Compound; Space group; Theory; VRH shear modulus G [GPa]; Young's modulus (Voigt–Reuss–Hill average) [GPa]; Elastic stiffness constant C11 [GPa]; Elastic stiffness constant C12 [GPa]; Elastic stiffness constant C13 [GPa]; Elastic stiffness constant C33 [GPa]
LaPd₄Sn₂; P4₂/mnm; MACE-MPA-0 (machine-learned potential); 25.75; 70.99; 106.8; 90.38; 85.89; 148.4